Simulation summary

Compound & Symmetry & Method & Result \\
\hline
BaZnF$_4$ & Pnma & r2SCAN & quadrupole coupling size (Zn) 12.3 MHz; highest NQR line (Zn) 3.28 MHz \\
Ta3SBr6Cl & P3m1 & r2SCAN+rVV10 & quadrupole coupling size (S) 1.91 MHz; highest NQR line (S) 0.956 MHz; field gradient Vzz (Cl) -6.36 ×10²¹ V/m²; field gradient's asymmetry (Cl) 0.00; quadrupole coupling size (Cl) 12.6 MHz; highest NQR line (Cl) 6.28 MHz \\
BaCu$_2$Si & Cmcm & r2SCAN & quadrupole coupling size (Cu) 20.1 MHz; highest NQR line (Cu) 10.2 MHz; field gradient Vzz (Si) 1.20 ×10²¹ V/m²; field gradient's asymmetry (Si) 0.01 \\
CsK$_2$CoO$_2$ & I4/mmm & r2SCAN & quadrupole coupling size (K) 6.13 MHz; highest NQR line (K) 3.07 MHz; field gradient Vzz (Co) 4.69 ×10²¹ V/m²; field gradient's asymmetry (Co) 0.00; quadrupole coupling size (Co) 47.6 MHz; highest NQR line (Co) 10.2 MHz \\
NiRu2PtAl4 & R-3m & r2SCAN & quadrupole coupling size (Ru) 1.28 MHz; highest NQR line (Ru) 0.385 MHz \\
K3La3ZrS8 & R-3m & r2SCAN+rVV10 & quadrupole coupling size (La) 43.1 MHz; highest NQR line (La) 9.19 MHz; field gradient Vzz (Zr) 1.19 ×10²¹ V/m²; field gradient's asymmetry (Zr) 0.00; quadrupole coupling size (Zr) 5.06 MHz; highest NQR line (Zr) 1.52 MHz \\
(C$_2$H$_6$OS)(CH$_2$Cl$_2$) & P-1 & r2SCAN+rVV10 & quadrupole coupling size (S) 33.3 MHz; highest NQR line (S) 16.9 MHz \\
ZrTiAuIn & P4mm & r2SCAN & quadrupole coupling size (Ti) 11.5 MHz; highest NQR line (Ti) 2.46 MHz; field gradient Vzz (In) -13.9 ×10²¹ V/m²; field gradient's asymmetry (In) 0.00; quadrupole coupling size (In) 259 MHz; highest NQR line (In) 43.1 MHz \\
ScZnGa & P63/mmc & r2SCAN & quadrupole coupling size (Zn) 16.4 MHz; highest NQR line (Zn) 4.91 MHz; field gradient Vzz (Ga) 5.93 ×10²¹ V/m²; field gradient's asymmetry (Ga) 0.00; quadrupole coupling size (Ga) 24.5 MHz; highest NQR line (Ga) 12.3 MHz \\
CoCuSb & P4/nmm & r2SCAN & quadrupole coupling size (Cu) 10.0 MHz; highest NQR line (Cu) 5.02 MHz; field gradient Vzz (Sb) -12.2 ×10²¹ V/m²; field gradient's asymmetry (Sb) 0.00; quadrupole coupling size (Sb) 160 MHz; highest NQR line (Sb) 48.0 MHz \\
Sr2EuSbO6 & P21/c & r2SCAN & quadrupole coupling size (Sb) 14.8 MHz; highest NQR line (Sb) 3.93 MHz \\
HfTi2Te4 & C2/m & r2SCAN+rVV10 & quadrupole coupling size (Ti) 16.9 MHz; highest NQR line (Ti) 3.56 MHz \\
Hf3SnCN & P-3m1 & r2SCAN & quadrupole coupling size (N) 0.305 MHz; highest NQR line (N) 0.229 MHz \\
VAu$_8$Al$_2$ & Cm & r2SCAN & quadrupole coupling size (Al) 5.71 MHz; highest NQR line (Al) 1.65 MHz \\
LuPtAl & Pnma & r2SCAN & quadrupole coupling size (Al) 4.33 MHz; highest NQR line (Al) 1.16 MHz \\
Sr$_2$Pd$_3$Cu & R-3m & r2SCAN & quadrupole coupling size (Pd) 203 MHz; highest NQR line (Pd) 58.5 MHz; field gradient Vzz (Cu) -5.39 ×10²¹ V/m²; field gradient's asymmetry (Cu) 0.00; quadrupole coupling size (Cu) 28.7 MHz; highest NQR line (Cu) 14.3 MHz \\
C$_{19}$H$_{14}$BrNO$_5$ & P2$_1$ & r2SCAN+rVV10 & quadrupole coupling size (Br) 559 MHz; highest NQR line (Br) 280 MHz \\
La$_2$Pt$_8$Ge & Amm2 & r2SCAN & quadrupole coupling size (Ge) 31.5 MHz; highest NQR line (Ge) 4.85 MHz \\
BaPdPt2Si2 & P-3m1 & r2SCAN & quadrupole coupling size (Pd) 28.3 MHz; highest NQR line (Pd) 8.48 MHz; field gradient Vzz (Si) 3.04 ×10²¹ V/m²; field gradient's asymmetry (Si) 0.00 \\
SrTcF6 & R-3 & r2SCAN & quadrupole coupling size (Tc) 11.1 MHz; highest NQR line (Tc) 1.85 MHz; field gradient Vzz (F) 10.4 ×10²¹ V/m²; field gradient's asymmetry (F) 0.39 \\
LiTl$_3$Ga$_2$I$_6$ & C2/m & r2SCAN+rVV10 & quadrupole coupling size (Ga) 1.86 MHz; highest NQR line (Ga) 0.966 MHz \\
LuAlO$_3$ & I4/mcm & r2SCAN & quadrupole coupling size (Al) 1.96 MHz; highest NQR line (Al) 0.588 MHz \\
HfZr$_3$N$_2$ & P-3m1 & r2SCAN & quadrupole coupling size (Zr) 2.82 MHz; highest NQR line (Zr) 0.794 MHz \\
CsKAuF$_6$ & Cm & r2SCAN & quadrupole coupling size (K) 0.748 MHz; highest NQR line (K) 0.423 MHz \\
RbBe$_2$MoF$_8$ & R-3 & r2SCAN+U & quadrupole coupling size (Be) 0.550 MHz; highest NQR line (Be) 0.275 MHz; field gradient Vzz (Mo) -1.44 ×10²¹ V/m²; field gradient's asymmetry (Mo) 0.00; quadrupole coupling size (Mo) 0.765 MHz; highest NQR line (Mo) 0.229 MHz \\
ZrCu2 & Cmcm & r2SCAN & quadrupole coupling size (Cu) 19.8 MHz; highest NQR line (Cu) 9.91 MHz \\
Ti$_2$CrIr$_2$PdAl$_2$ & P-4m2 & r2SCAN & quadrupole coupling size (Cr) 2.89 MHz; highest NQR line (Cr) 1.44 MHz; field gradient Vzz (Pd) 1.16 ×10²¹ V/m²; field gradient's asymmetry (Pd) 0.00; quadrupole coupling size (Pd) 18.6 MHz; highest NQR line (Pd) 5.57 MHz \\
La$_3$Cr$_2$CmV$_2$O$_{12}$ & Pmm2 & r2SCAN+U & quadrupole coupling size (V) 9.34 MHz; highest NQR line (V) 1.94 MHz \\
LiMnAs2O7 & P1 & r2SCAN+U & quadrupole coupling size (Mn) 43.6 MHz; highest NQR line (Mn) 13.1 MHz \\
CdGa$_2$Br$_2$Cl$_2$ & C2/m & r2SCAN+rVV10 & quadrupole coupling size (Cl) 10.8 MHz; highest NQR line (Cl) 5.44 MHz \\
La$_2$Fe$_2$Ge$_2$N & C2/m & r2SCAN & quadrupole coupling size (N) 0.406 MHz; highest NQR line (N) 0.332 MHz \\
SrInAs & P3m1 & r2SCAN+rVV10 & quadrupole coupling size (In) 223 MHz; highest NQR line (In) 37.2 MHz; field gradient Vzz (As) -2.73 ×10²¹ V/m²; field gradient's asymmetry (As) 0.00; quadrupole coupling size (As) 20.6 MHz; highest NQR line (As) 10.3 MHz \\